crystal	space group	case	functional	remark	result
ordered Mg₀.₄Cd₀.₆S₀.₈Se₀.₂	Imm2	Te(S) center (site 2 of 4), 1 in 20	HSE06 hybrid DFT	-	cell length a 4.160 Å; length of lattice vector b 4.167 Å; c 29.24 Å; mean dopant–neighbour distance over the 4 closest atoms 2.778 Å; volumetric strain based on volume per atom 1.322 %
AgSn₅	Fmmm	neutral V(Sn) center (13-fold site), 24-atom cell, Ag-rich	PET-OMAD-S (machine-learned potential)	-	energy of formation 0.67 eV
SrLaZn₂Si₂(112̄0) surface	P3̄m1	4.2 Å film	HSE06 hybrid DFT	doubtful: it includes the strain energy of another functional's geometry	specific surface energy 1.10 J m⁻²
AlTiSiN(101̄0) surface	P6₃mc	4.9 Å film	SOGGA	doubtful: it includes the strain energy of another functional's geometry	specific surface energy 1.60 J m⁻²
Sr₂Fe₂OSe₂F₂(100) surface	I4/mmm	4.0 Å film	r2SCAN meta-GGA	-	electron affinity (EA) 4.08 eV
CeMnSi	P4/nmm	neutral Mn(Si) center, 24-atom cell, from the pure elements	r2SCAN meta-GGA	doubtful: it includes the strain energy of another functional's geometry	energy of formation 2.78 eV
SnPtO4	I41md	(110) surface, 11.6 Å film	r²SCAN+rVV10	-	calculated minimum direct energy gap 0.577 eV
CsAuTe	-	(001) film, about 14 Å thick, with Rb for the outermost Cs	HSE06 hybrid DFT	-	calculated band gap Eg 1.84 eV
CoNi₇Ge₄	Pm	Cu(Ni) center (site 2 of 7), 1 in 14	r2SCAN meta-GGA	-	substitution energy E_sub 0.68 eV
TiTaMoRu	F4̄3m	Hf(Mo) center, 1 in 8	r2SCAN meta-GGA	-	density of states N(E) averaged over approximately EF ± 0.4 eV 0.636 states/eV per atom
BaV₃O₈	P2₁/m	Sr(Ba) center, 1 in 4	HSE06 hybrid DFT	doubtful: it includes the strain energy of another functional's geometry	substitution energy E_sub 0.58 eV
Ti₅Si₃O	P6₃/mcm	Zr(Ti) center (8-fold site), 5% Zr	r2SCAN meta-GGA	-	density of states N(E) averaged over approximately EF ± 0.4 eV 0.511 states/eV per atom
Ta₃C₂	R3̄m	-	HSE06 hybrid DFT	-	density of states N(E) averaged over approximately EF ± 0.2 eV 0.220 states/eV per atom
TmVO₄(001) surface	I4₁/a	5.5 Å film	HSE06 hybrid DFT	-	valence band maximum below the vacuum level 8.52 eV
Sc₃Ru₂Pt	P4/mmm	-	MACE-MPA-0 (machine-learned potential)	-	polycrystalline shear modulus in the Voigt-Reuss-Hill approximation 66.82 GPa; E_VRH 174.2 GPa; second-order elastic constant C11 260.9 GPa; second-order elastic constant C12 90.07 GPa; second-order elastic constant C13 90.33 GPa; second-order elastic constant C33 266.6 GPa
SrZnOTe(100) surface	Cmc2₁	8.5 Å film	HISS	-	calculated minimum direct energy gap 3.551 eV
RuPt(101̄1) surface	R3̄m	7.0 Å film	r2SCAN meta-GGA	-	density of states N(E) averaged over approximately EF ± 0.2 eV 1.158 states/eV per atom
La₃Pt₂CuIn₃	P31m	-	r2SCAN meta-GGA	-	density of states N(E) averaged over approximately EF ± 0.4 eV 0.522 states/eV per atom
thortveitite (Sc₂Si₂O₇)	C2/m	Se(Si) center, 1 in 8	HSE06 hybrid DFT	-	substitution energy E_sub 8.92 eV
Mg₂Pt₃Pd₈	P1̄	neutral Pt(Pd) center (next to 2 Mg, 8 Pd and 2 Pt), 26-atom cell, from the pure elements	HSE06 hybrid DFT	doubtful: it includes the strain energy of another functional's geometry	energy of formation 0.03 eV
AuAgCuIn(112̄0) surface	P3m1	4.5 Å film	HSE06 hybrid DFT	doubtful	density of states N(E) averaged over approximately EF ± 0.2 eV 0.298 states/eV per atom
Ag₁₃In₂	P1̄	-	r²SCAN+SOC	-	cell volume per atom 17.8 Å³/atom
Mn3Co4Pt	P-4m2	Fe substituting for Co (site 2 of 3), 1 in 16	GGA-PBEsol	doubtful	substitution energy E_sub -0.29 eV
Ga₂CrAlO₆	R3	-	GGA-PBEsol	-	polycrystalline shear modulus in the Voigt-Reuss-Hill approximation 112.0 GPa; E_VRH 288.9 GPa; second-order elastic constant C11 400.6 GPa; second-order elastic constant C12 169.2 GPa; second-order elastic constant C13 143.2 GPa; second-order elastic constant C33 353.4 GPa